Computed values

Q: What does G0W0@ωB97X-D3(BJ)//ωB97X-D3(BJ) give for gaseous Si(OH)(OEt)2 (name: diethoxo(hydroxo)silicon) (remark: not checked against measurements)?
A: The binding energy of the occupied level numbered 7 from the HOMO, degenerate sets counted once is 13.3 eV, the binding energy of the occupied level numbered 8 from the HOMO, degenerate sets counted once is 13.5 eV, the binding energy of the occupied level numbered 9 from the HOMO, degenerate sets counted once is 13.8 eV, the binding energy of the occupied level numbered 10 from the HOMO, degenerate sets counted once is 13.8 eV, the binding energy of the occupied level numbered 11 from the HOMO, degenerate sets counted once is 14.1 eV and the binding energy of the occupied level numbered 12 from the HOMO, degenerate sets counted once is 14.5 eV.

Task: estimate the G0W0@ωB97X-D3(BJ)//ωB97X-D3(BJ) result for gaseous NbCl5(PMe3) (name: pentachloro(trimethylphosphine)niobium) (remark: not checked against measurements).
Answer: binding energy of the occupied level numbered 7 from the HOMO, degenerate sets counted once 13.2 eV, binding energy of the occupied level numbered 8 from the HOMO, degenerate sets counted once 13.4 eV, binding energy of the occupied level numbered 9 from the HOMO, degenerate sets counted once 13.7 eV, binding energy of the occupied level numbered 10 from the HOMO, degenerate sets counted once 13.7 eV, binding energy of the occupied level numbered 11 from the HOMO, degenerate sets counted once 14.5 eV and binding energy of the occupied level numbered 12 from the HOMO, degenerate sets counted once 15.0 eV